Simulation summary

## monoclinic Ga<sub>2</sub>O<sub>3</sub>, S-C pair (S<sub>O</sub>–C<sub>O</sub>), charge state 0, at the O site coordinated by 3 Ga at 1.84–1.94 Å
DFT (r2SCAN) results
remark: such values missed their lab check
initial-state O 1s binding-energy shift from the perfect crystal (mean over 4 atoms 2.7 Å from the defect's centre): -0.28 eV
initial-state O 1s binding-energy shift from the perfect crystal (mean over 2 atoms 3.4 Å from the defect's centre): -0.21 eV
initial-state O 1s binding-energy shift from the perfect crystal (mean over 2 atoms 3.7 Å from the defect's centre): -0.04 eV

## monoclinic HfO2 (P21/c), Ca on Hf's site next to S on O's site, charge -2, on the O site with 3 Hf at 2.04 to 2.14 Å
DFT (r2SCAN) results
remark: such values missed their lab check
initial-state O 1s binding-energy shift from the perfect crystal (one atom 2.3 Å from the defect's centre, the 3rd highest in value of 3 sorts there): -0.90 eV
initial-state O 1s binding-energy shift from the perfect crystal (one atom 2.3 Å from the defect's centre, the 2nd highest in value of 3 sorts there): -0.83 eV
initial-state O 1s binding-energy shift from the perfect crystal (one atom 2.3 Å from the defect's centre, the highest in value of 3 sorts there): -0.75 eV
initial-state O 1s binding-energy shift from the perfect crystal (one atom 2.7 Å from the defect's centre): -0.95 eV
initial-state O 1s binding-energy shift from the perfect crystal (one atom 3.0 Å from the defect's centre): -0.54 eV
initial-state O 1s binding-energy shift from the perfect crystal (one atom 3.4 Å from the defect's centre, the lower in value of 2 sorts there): -0.78 eV